First-principles data

ZnSnHfN (space group Cmcm) by r2SCAN+rVV10 -> lattice constant a 3.244 angstrom, unit cell dimension b 21.35 angstrom, lattice parameter c 4.215 angstrom, calculated density 8.569 g/cm³, mean distance to the closest neighbouring atom 2.205 angstrom
GaZr₃N (space group Cmcm), +1% [001] uniaxial strain by r2SCAN -> lattice constant a 3.390 angstrom, unit cell dimension b 11.38 angstrom, lattice parameter c 8.938 angstrom, calculated density 6.882 g/cm³, mean distance to the closest neighbouring atom 2.385 angstrom, minimum distance from Ga to its nearest neighbors 2.815 angstrom
TaW5Mo (space group Fmm2), -3% biaxial strain in the (001) plane by r2SCAN -> lattice constant a 3.083 angstrom, unit cell dimension b 4.376 angstrom, lattice parameter c 32.31 angstrom, calculated density 18.23 g/cm³, mean distance to the closest neighbouring atom 2.676 angstrom, minimum distance from Ta to its nearest neighbors 2.676 angstrom
C₁₀H₁₀Br₂N₂Pd (space group C2/m), (100) biaxial strain, ε = -3% by r2SCAN+rVV10 -> lattice constant a 7.800 angstrom, unit cell dimension b 14.17 angstrom, lattice parameter c 5.288 angstrom, calculated density 2.431 g/cm³, mean distance to the closest neighbouring atom 1.252 angstrom, minimum distance from H to its nearest neighbors 1.082 angstrom